First-principles data

Compound & System & Method & Mean length of its Zr-O bonds to the surface (before the kick) [Å] & Mean length of its Zr-F bonds to the surface (before the kick) [Å] & Zr-F bond length within the group (before the kick) [Å] & Total Bader charge of the group (before the kick) [e] & Bader charge of the kicked Zr (before the kick) [e] & Mean Bader charge of the F bonded to it (before the kick) [e] \\
\hline
fluorinated monoclinic ZrO2(-111), with 18.0 F per nm² & recoil ejection of ZrF from the surface, kick along the outward normal to the group ZrF as a whole, which has 3 Zr-O and 4 Zr-F bonds to the surface and whose Zr lies 1.80 Å below the highest atom, 1.33 nm² cell at 0 K & r2SCAN meta-GGA & 2.14 & 2.29 & 1.90 & 2.13 & 2.77 & -0.75 \\